Simulation summary

1. CsRb3K2Tl2Te4 [Pm]: r2SCAN+SOC calculated direct gap Eg,dir 1.865 eV
2. AgInSnTe4 [I-4]: DD-r2SCANH calculated direct gap Eg,dir 1.381 eV
3. MgSnS3 [Pnma]: hybrid DFT (HSE06) calculated direct gap Eg,dir 1.369 eV
4. CsRbMg3SiAs4 [P2]: hybrid DFT (HSE06) calculated direct gap Eg,dir 1.920 eV